First-principles data

| Compound | Case | Theory | Remark | ¹⁷O quadrupole coupling constant (C_Q) [MHz] |
|---|---|---|---|---|
| amorphous InGaZnO4 | O atom (bonded to 3 In and 1 Zn at 1.98 to 2.19 Å), defect-free, quenched sample 7 | HSE06 on r²SCAN geometries | such values missed their lab check; a learned potential made the glass | -3.13 |